First-principles data

Crystal, Case, Theory, Remark, Quadrupole coupling C_Q of ¹⁷O [MHz]
a-InGaZnO4, "O atom (bonded to 2 In, 1 Ga and 1 Zn at 1.96 to 2.18 Å), undefected host, quenched structure no. 7", r2SCAN with semicore states, such values missed their lab check; a learned potential made the glass, -2.27